When a Li interstitial defect (Li_i) in thortveitite-type Mg2P2O7 is calculated with r2SCAN with HSE06 band edges (remark: further charges may be stable), the unpaired-spin count for q = +1 is 0.00 and the unpaired-spin count for q = 0 is 1. When Si incorporated on the Y sublattice adjacent to Zr incorporated on the Y sublattice (Si_Y–Zr_Y) in bixbyite Y2O3 is calculated with DFT-HSE06, the ε(+2/+3) − Ev is 0.51 eV, the Ec − ε(+2/+3) is 5.14 eV, the ε(0/+2) − Ev is 4.34 eV, the Ec − ε(0/+2) is 1.32 eV, the ε(-1/0) − Ev is 5.07 eV and the Ec − ε(-1/0) is 0.59 eV. We ran r2SCAN with HSE06 band edges on a native O interstitial (O_i) in inverse perovskite Ca3SnO (defect formation energy minimized over growth conditions) and found that its formation energy at the VBM for charge state +1 is 2.87 eV, its formation energy at the VBM for charge state 0 is 2.24 eV, its formation energy at the VBM for charge state -1 is 2.77 eV and its formation energy at the VBM for charge state -2 is 3.69 eV. We ran r2SCAN+rVV10 with HSE06 band edges on Al incorporated on the Zr sublattice (Al_Zr) in Zr2SeS3 (C2/m) (on the 4i (0.25, 0, 0.12) site) (remark: further charges may be stable) and found that its ε(-1/0) − Ev is 0.18 eV and its Ec − ε(-1/0) is 1.16 eV.